Simulation summary

formula; space group; case; theory; remark; result
cubic Mo4GaS8; -; Se(S) center (3-fold site), 3.12% Se; DFT-PBEsol; doubtful: the cells may differ in a second way, such as a distortion that only some of them made, so their differences needn't come from the stated change; D(E) averaged from about 0.4 eV below to about 0.4 eV above E_F 0.523 states/eV per atom
Hf3Zr3NbN7; No. 8; Cl(N) center (site 5 of 7), 1 in 21; DFT (LDA); -; D(E) averaged from about 0.4 eV below to about 0.4 eV above E_F 0.344 states/eV per atom
Sc4CNO2; No. 139; V(O)^0 center, 40-atom cell; hybrid DFT (HSE06); -; D(E) averaged from about 0.4 eV below to about 0.4 eV above E_F 0.173 states/eV per atom
Zr3Ni4Si2; P31m; -; BEEF-vdW; -; D(E) averaged from about 0.4 eV below to about 0.4 eV above E_F 0.799 states/eV per atom
Fe5Pt4Ni7; No. 47; Zn(Ni) center (site 1 of 5), 14.3% Zn; DFT-PBEsol; -; "D(E) averaged from about 0.4 eV below to about 0.4 eV above E_F 0.893 states/eV per atom; spin polarisation of the electronic states near the Fermi level -49.77 %; cell spin magnetic moment 19.39 μ_B; maximum local spin moment 2.989 μ_B"
Cr3Si-type Mo3Pt; -; Pd(Mo) center, 2.08% Pd; DFT (LDA); doubtful; D(E) averaged from about 0.4 eV below to about 0.4 eV above E_F 1.004 states/eV per atom
NbCo4Ni; No. 216; W(Nb) center, 1 in 4; AM05; -; "D(E) averaged from about 0.4 eV below to about 0.4 eV above E_F 1.508 states/eV per atom; spin polarisation of the electronic states near the Fermi level -53.52 %; cell spin magnetic moment 16.18 μ_B; maximum local spin moment 1.062 μ_B"
ScCr2W3; No. 8; -; DFT-PBEsol; -; "D(E) averaged from about 0.4 eV below to about 0.4 eV above E_F 0.786 states/eV per atom; mixing energy relative to ScCr5 and ScW5 in the C2/m structure 6.470 meV/atom"
ZrPt6Al; P4/mmm; neutral Zr-on-Pt antisite (next to 4 Al and 8 Pt), 32-atom cell; DFT-PBEsol; -; D(E) averaged from about 0.4 eV below to about 0.4 eV above E_F 0.350 states/eV per atom
Nb2RuAl3; P63/mmc; -; DFT-PBEsol; -; "D(E) averaged from about 0.4 eV below to about 0.4 eV above E_F 0.658 states/eV per atom; isotropic shear modulus μ (Hill approximation) 94.85 GPa; modulus of elasticity (Hill average) 241.6 GPa; single-crystal elastic constant C11 294.3 GPa; single-crystal elastic constant C12 100.1 GPa; single-crystal elastic constant C13 133.2 GPa"
RuAu2O5; No. 107; -; rev-vdW-DF2; -; D(E) averaged from about 0.4 eV below to about 0.4 eV above E_F 0.304 states/eV per atom
Pd2In3; No. 164; Ga(In) center (11-fold site), 1 in 27; r²SCAN+SOC; -; D(E) averaged from about 0.4 eV below to about 0.4 eV above E_F 0.257 states/eV per atom
Ti2NbAl3; Cmmm; neutral Ti-on-Nb antisite, 36-atom cell; DFT (r2SCAN); -; D(E) averaged from about 0.4 eV below to about 0.4 eV above E_F 0.658 states/eV per atom
dinickel silicide; No. 189; -; DFT-PBEsol; doubtful: the average over energy may be far from the value at the Fermi level itself, and can even change the other way; D(E) averaged from about 0.4 eV below to about 0.4 eV above E_F 0.440 states/eV per atom
Co5B2Si; No. 69; V(B)^0 center, 32-atom cell; DFT-PBEsol; doubtful: it relaxed to a cell whose proportions differ from the given one's by over 8%; "D(E) averaged from about 0.4 eV below to about 0.4 eV above E_F 0.955 states/eV per atom; spin polarisation of the electronic states near the Fermi level -31.09 %; cell spin magnetic moment 10.46 μ_B; maximum local spin moment 0.851 μ_B"
ZrTi3Co4Ni4Zn4; No. 23; -; BEEF-vdW; -; D(E) averaged from about 0.4 eV below to about 0.4 eV above E_F 0.665 states/eV per atom
V4AlSe8; F-43m; Sn substituting for V, 1 in 8; hybrid DFT (HSE06); doubtful: the cells may be in different spin or electronic states, so their differences needn't come from the stated change; "D(E) averaged from about 0.4 eV below to about 0.4 eV above E_F 0.012 states/eV per atom; cell spin magnetic moment 13 μ_B; maximum local spin moment 1.988 μ_B"
ZrSnS2Te2; No. 164; V(S)^0 center, 24-atom cell; rev-vdW-DF2; -; D(E) averaged from about 0.4 eV below to about 0.4 eV above E_F 0.650 states/eV per atom
LaPd4Ga; Cmmm; -; HSEsol; -; D(E) averaged from about 0.4 eV below to about 0.4 eV above E_F 0.261 states/eV per atom
Ca8PdAu5; No. 82; -; DFT (r2SCAN); -; D(E) averaged from about 0.4 eV below to about 0.4 eV above E_F 0.502 states/eV per atom
tetragonal Pt3Al; No. 127; Na(Pt) center (site 3 of 3), 1 in 24; r²SCAN+D3(BJ); -; D(E) averaged from about 0.4 eV below to about 0.4 eV above E_F 0.456 states/eV per atom
tungsten diarsenide; No. 12; Ta(W) center, 8.33% Ta; hybrid DFT (HSE06); -; D(E) averaged from about 0.4 eV below to about 0.4 eV above E_F 0.314 states/eV per atom
Ca3Ag2Ga; No. 123; La(Ca) center (next to 8 Ag), 16.7% La; r²SCAN+SOC; -; D(E) averaged from about 0.4 eV below to about 0.4 eV above E_F 0.606 states/eV per atom
Ag7Cu2; No. 148; -; HSEsol; doubtful; D(E) averaged from about 0.4 eV below to about 0.4 eV above E_F 0.193 states/eV per atom
Sr3Hg2SnGe; No. 15; -; DFT (LDA); -; D(E) averaged from about 0.4 eV below to about 0.4 eV above E_F 0.564 states/eV per atom
nickel aluminate; No. 141; H(O) center, 1 in 16; DFT-PBEsol; -; "D(E) averaged from about 0.4 eV below to about 0.4 eV above E_F 0.382 states/eV per atom; spin polarisation of the electronic states near the Fermi level -99.75 %; cell spin magnetic moment 7 μ_B; maximum local spin moment 1.501 μ_B"
WNi7; P-6m2; Co substituting for Ni (site 3 of 3), 1 in 21; vdW-DF-cx; -; D(E) averaged from about 0.4 eV below to about 0.4 eV above E_F 1.340 states/eV per atom
Ru2PtAl3; No. 65; V(Ru)^0 center, 24-atom cell; r²SCAN+SOC; -; D(E) averaged from about 0.4 eV below to about 0.4 eV above E_F 0.290 states/eV per atom
Y2NiZn; No. 225; -; DFT (r2SCAN); -; D(E) averaged from about 0.4 eV below to about 0.4 eV above E_F 0.644 states/eV per atom
CaPd4P2; No. 136; -; hybrid DFT (HSE06); doubtful: it relaxed to a cell whose proportions differ from the given one's by over 8%; D(E) averaged from about 0.4 eV below to about 0.4 eV above E_F 0.373 states/eV per atom
Fe5B2Si; Fmmm; -; DFT-PBEsol; -; "D(E) averaged from about 0.4 eV below to about 0.4 eV above E_F 0.912 states/eV per atom; spin polarisation of the electronic states near the Fermi level -40.14 %; maximum local spin moment 1.867 μ_B"
Pt2CuGa3; R-3c; -; DFT-PBEsol; -; D(E) averaged from about 0.4 eV below to about 0.4 eV above E_F 0.344 states/eV per atom